Simulation summary

[r2SCAN with HSE06 band edges] α-quartz O2Si (space group P3_221), Ag atom occupying a Si lattice site (remark: less sure for a partly filled d or f shell; the host's gap may be too narrow): ε(2+/0) − E_v = 1.16 eV, E_c − ε(2+/0) = 6.63 eV, ε(0/1−) − E_v = 2.70 eV, E_c − ε(0/1−) = 5.09 eV
[r2SCAN] amorphous InGaZnO4 of low density (4.75 g/cm³), O atom (bonded to 2 In and 2 Zn; to 2 In and 1 Zn without the defect; 2.86 Å from the defect) at interstitial H (charge -1; as H on metal; nearest metals In at 1.7 Å, In at 3.0 Å, Ga at 3.2 Å, In at 3.3 Å and Zn at 3.6 Å) (remark: such values missed their lab check; a learned potential made the glass; usually not the lowest form at this charge): oxygen-17 quadrupolar coupling C_Q = 5.12 MHz, quadrupolar asymmetry = 0.78